Simulation summary

compound & space group & case & method & remark & activation energy for Ni-vacancy-mediated diffusion at equilibrium under Ni-rich conditions, referenced to the most stable site [eV] & Si-rich equilibrium activation enthalpy of diffusion via V_Ni, with its most stable site as the zero of energy [eV] \\
\hline
Ni$_{3}$Si (trinickel silicide) & Pm$\bar{3}$m, #221 & Mo dissolved, Δμ$_{i}$ ≤ 0 and vacancy E$_{f}$ ≥ 0 as the only bounds on the rich limits, no limits from other compounds & RPBE on r2SCAN geometries & the same calculation in r2SCAN missed its lab check; this route is in doubt & 3.48 & 1.54 \\